Calculated properties

When diffusion of the pair of substitutional Co and a vacancy on Al sites along the Σ3 (111)[1-10] symmetric tilt grain boundary in CsCl-type RhAl is calculated with RPBE (remark: not checked against measurements), the defect segregation energy with respect to bulk RhAl (negative = bound) is -0.80 eV.